First-principles data

1. gadolinium arsenide (Fm-3m): r2SCAN+rVV10 real part of the dielectric function at 633 nm 7.7, ε″(633 nm) 11
2. La-Pd-Au compound LaPdAu<sub>2</sub> (Pmmn): r2SCAN meta-GGA real part of the dielectric function at 633 nm -1.2, ε″(633 nm) 12
3. indium molybdenum selenide In<sub>2</sub>Mo<sub>15</sub>Se<sub>19</sub> (R-3c): r2SCAN meta-GGA real part of the dielectric function at 633 nm 15, ε″(633 nm) 8.4
4. Rh-Pt-Sn compound Rh<sub>2</sub>PtSn (P4/mmm): r2SCAN meta-GGA real part of the dielectric function at 633 nm 1.5, ε″(633 nm) 35
5. rhodium iridium copper germanide RhIrCuGe (F-43m): r2SCAN meta-GGA real part of the dielectric function at 633 nm -3.1, ε″(633 nm) 20
6. Ba3SrPt8 (R3m): r2SCAN meta-GGA real part of the dielectric function at 633 nm 2.8, ε″(633 nm) 30
7. Y-Mg-Ir compound Y<sub>2</sub>MgIr<sub>2</sub> (C2/c): r2SCAN meta-GGA real part of the dielectric function at 633 nm 2.4, ε″(633 nm) 19
8. zirconium gold germanide Zr<sub>4</sub>AuGe (P4/mcc): r2SCAN meta-GGA real part of the dielectric function at 633 nm -1.8, ε″(633 nm) 21
9. Ti-Mn-Ru-Rh compound TiMnRuRh (F-43m): r2SCAN meta-GGA real part of the dielectric function at 633 nm 9.9, ε″(633 nm) 30
10. Sc-Rh-Sn compound ScRh<sub>4</sub>Sn<sub>2</sub> (R-3m): r2SCAN meta-GGA real part of the dielectric function at 633 nm -0.77, ε″(633 nm) 16
11. Zr-Pt-Zn compound ZrPt<sub>9</sub>Zn<sub>2</sub> (P4/mmm): r2SCAN meta-GGA real part of the dielectric function at 633 nm 12, ε″(633 nm) 30
12. MgRuIr2Ga4 (R-3m): r2SCAN meta-GGA real part of the dielectric function at 633 nm -1.7, ε″(633 nm) 23
13. Ca3Au (Cmcm): r2SCAN meta-GGA real part of the dielectric function at 633 nm -9.0, ε″(633 nm) 7.9
14. calcium palladium oxide CaPd<sub>3</sub>O<sub>4</sub> (Pm-3n): r2SCAN meta-GGA real part of the dielectric function at 633 nm -0.73, ε″(633 nm) 13
15. Mg-Pt-Ga compound Mg<sub>2</sub>PtGa<sub>6</sub> (C2/m): r2SCAN meta-GGA real part of the dielectric function at 633 nm -15, ε″(633 nm) 32
16. calcium rhodium boride CaRh<sub>4</sub>B (P6/mmm): r2SCAN meta-GGA real part of the dielectric function at 633 nm -9.9, ε″(633 nm) 23
17. Pd3Pt4Ge (I4/mmm): r2SCAN meta-GGA real part of the dielectric function at 633 nm -17, ε″(633 nm) 24
18. Mg3Ag6In2 (C2/m): r2SCAN meta-GGA real part of the dielectric function at 633 nm -11, ε″(633 nm) 24
19. L21 YPd<sub>2</sub>Sn: r2SCAN meta-GGA real part of the dielectric function at 633 nm -5.5, ε″(633 nm) 13
20. TiMo4 (R-3m): r2SCAN meta-GGA real part of the dielectric function at 633 nm -1.3, ε″(633 nm) 30
21. ordered Hf<sub>0.5</sub>Ti<sub>0.5</sub>P (P-3m1): r2SCAN meta-GGA real part of the dielectric function at 633 nm -2.9, ε″(633 nm) 18
22. tantalum palladium antimonide TaPd<sub>9</sub>Sb<sub>2</sub> (P4/mmm): r2SCAN meta-GGA real part of the dielectric function at 633 nm -1.8, ε″(633 nm) 32
23. scandium rhodium arsenide Sc<sub>6</sub>RhAs<sub>2</sub> (P-62m): r2SCAN meta-GGA real part of the dielectric function at 633 nm -0.52, ε″(633 nm) 12
24. Zr-Cu-Zn compound Zr<sub>8</sub>Cu<sub>3</sub>Zn (P4/mmm): r2SCAN meta-GGA real part of the dielectric function at 633 nm -0.35, ε″(633 nm) 22